Simulation summary

We ran PBE0-D3(BJ)//ωB97X-D3(BJ) on the reaction ZrCl₃(NSi₂H₆)(g) + e⁻ → ZrCl₂(NSi₂H₆)(g) + Cl⁻(g) (remark: not checked against measurements) and found that its thermochemical threshold energy at 0 K is 1.43 eV. We ran rev-vdW-DF2 on Al(CH₃)₃ on the (0001) surface of ruthenium precovered with 13.8 aluminum atoms per nm² (1.02 nm² cell) (remark: an adsorbed state may be short-lived) and found that its shortest bond from adsorbate Al to surface Al is 3.06 Å and its longest Al-C bond length within the adsorbate is 2.00 Å. When the monoanion [Fe(C₃H₂O₄)₂(H₂O)₂]⁻ in water solution (octahedral, sextet, ligand bound by 4 carboxyl O; ligand, in any protonation state: malonate) is calculated with B3LYP-D4/C-PCM with no outer waters, the shortest bond length from Fe to the ligand's carboxyl O is 1.971 Å, the longest bond length from Fe to the ligand's carboxyl O is 1.980 Å and the bond length from Fe to water is 2.164 Å. We ran DFT-PBEsol on Al substituting for Sc at the Σ5 (210)[001] symmetric tilt grain boundary in L12 Al3Sc (one antisite atom per 1.12 nm²) (remark: not checked against measurements; the antisite atom relaxes over 1 Å off that site) and found that its segregation energy from a substitutional site in bulk Al3Sc (negative if bound) (most stable site) is -0.37 eV. When gaseous FeF(CO)4 (name: tetracarbonylfluoroiron) is calculated with ωB97M-V//ωB97X-D3(BJ), the Fe 3d share of the extra electron's orbital in the relaxed anion is 61 %, the C 2p share of the extra electron's orbital in the relaxed anion is 18 %, the O 2p share of the extra electron's orbital in the relaxed anion is 12 %, the C 2s share of the extra electron's orbital in the relaxed anion is 4 % and the root-mean-square radius of the extra electron's orbital in the relaxed anion is 1.5 Å. We ran B3LYP-D4/C-PCM on the first transition state in the aqueous cleavage of the In-N bond of [In(OH)3-NH2]⁻ (a cluster model of InN in an alkali) by H2O2 (keeping its O-O bond) (3 further explicit waters, etchant at 1 mol/L, a path on which the metal first binds the new group; at this point: In-O forms and 2 H transfers) and found that its In-N distance (bond to the leaving group) is 2.277 Å, its magnitude of the imaginary frequency is 340 cm-1, its In-O distance (forming bond) is 2.582 Å and its angle between the forming bond and the bond to the leaving group is 77 degrees. When interstitial Li in alpha-quartz SiO2 (P3221) (net spin 1 μB at charge 0 and 0 μB at charge -1) is calculated with DD-r2SCAN (remark: one charge is never the lowest (negative U)), the mass-weighted displacement ΔQ between the charge states (0/-1) is 11.65 amu^½ Å and the largest displacement of an atom between the charge states (0/-1) is 1.47 Å. When an H atom (neighbours Zn at 1.74 Å (which has 4 O), In at 1.98 Å (5 O), Zn at 2.10 Å (4 O); nearest O at 2.43 and 2.51 Å) at interstitial H (charge -1; as H on metal; nearest metals Zn at 1.7 Å, In at 2.0 Å, Zn at 2.1 Å, Ga at 2.7 Å and Ga at 3.4 Å) in a-InGaZnO₄ model prepared by cooling at 270 K/ps is calculated with LAK on r2SCAN geometries (remark: such values missed their lab check, which had only other elements; a learned potential made the glass; usually not the lowest form at this charge; the sign means little, as η is near 1), the quadrupole coupling C_Q of ²H is -0.035 MHz and the field-gradient asymmetry η is 0.95.